Simulation summary

Ti2Mo2CN (I-4m2)
functional: PET-OMat-S (machine-learned potential)
remark: without LO-TO splitting
highest Γ-point phonon frequency: 725 cm^-1

MnFeCo (Fmm2), (100) surface, 6.8 Å film
functional: GGA-PBEsol
remark: doubtful
density of states within about 0.2 eV of the Fermi energy: 1.387 states/eV per atom
spin polarization near the Fermi level: -3.26 %
largest single-site spin moment (m_max): 3.673 μB

delafossite LaCuO2, (11-20) surface plane, 7.7 Å film
functional: GGA-PBE
electron affinity χ: 1.60 eV

TaW3N4 (tantalum tungsten nitride) (C2), neutral nitrogen vacancy (next to 1 Ta and 5 W), 24-atom cell
functional: LAK
density of states within about 0.4 eV of the Fermi energy: 0.324 states/eV per atom

magnesium tin nitride (R3m), (11-20) surface plane, 10.1 Å film
functional: GGA-PBE
remark: doubtful: it includes the strain energy of another functional's geometry
γ_surf: 1.34 J m⁻²

Al4SnO8 (aluminum tin oxide) (C2/m), neutral oxygen vacancy (next to 4 Al), 39-atom cell, from the pure elements
functional: SevenNet-l3i5 (machine-learned potential)
formation enthalpy: 7.17 eV

Mg2Pt3O8 (magnesium platinum oxide) (R-3m)
functional: HSE06@PBE
calculated Eg: 3.43 eV

ordered Al0.5Ga0.5P (P-4m2), silicon replacing aluminum, 1 in 8
functional: MACE-MPA-0 (machine-learned potential)
energy of substitution: 1.26 eV